Ba4PS7Te2 (P1), well-separated dopants by HSE06 → calculated widest gap in the density of states around EF 1.274 eV, calculated energy gap between occupied and unoccupied states 1.274 eV
CdMgS6Zn4 (R3) by HSE06 → calculated widest gap in the density of states around EF 3.213 eV, calculated energy gap between occupied and unoccupied states 3.213 eV
pyrite-type N2Si, As atom occupying a N lattice site (As_N), 1-in-16 replacement by RS-DDH → calculated widest gap in the density of states around EF 4.891 eV, calculated energy gap between occupied and unoccupied states 4.891 eV
SeTe5Zn6 (Pm) by HSEsol → calculated widest gap in the density of states around EF 1.799 eV, calculated energy gap between occupied and unoccupied states 1.799 eV
S4Se6Sn4Zr (P3m1) by LDA → calculated widest gap in the density of states around EF 0.414 eV, calculated energy gap between occupied and unoccupied states 0.414 eV
CdO6SnW (P42nm), neutral missing O atom (v_O) (3-fold site), 36-atom supercell by HSE06 → calculated widest gap in the density of states around EF 1.993 eV, calculated energy gap between occupied and unoccupied states 1.993 eV
GaHK (C2/m) by B1WC (remark: doubtful) → calculated widest gap in the density of states around EF 0.437 eV, calculated energy gap between occupied and unoccupied states 0.437 eV
Ca4Al6O13 (I-43m), Sn substituting for Al, 1 in 12 by LDA (remark: doubtful: the moment doesn't fit the electron count, so bands are partly filled on this k-mesh) → calculated widest gap in the density of states around EF 2.918 eV, calculated energy gap between occupied and unoccupied states 0.000 eV
Ag2Ba2F2SeTe (P4mm), Bi atom occupying a Se lattice site (Bi_Se), 1-in-4 replacement by r2SCAN0 → calculated widest gap in the density of states around EF 1.810 eV, calculated energy gap between occupied and unoccupied states 0.000 eV, maximum site-projected spin moment 0.273 μB
AcBrFI, neutral I on the Br site (I_Br) in a sheet, 36-atom supercell by HISS → calculated widest gap in the density of states around EF 5.059 eV, calculated energy gap between occupied and unoccupied states 5.059 eV
Sn3GeS3Se5 (P3m1) by ωB97X → calculated widest gap in the density of states around EF 5.041 eV, calculated energy gap between occupied and unoccupied states 5.041 eV
CdHg3Te6Zn2 (Pm) by PBE0 → calculated widest gap in the density of states around EF 1.344 eV, calculated energy gap between occupied and unoccupied states 1.344 eV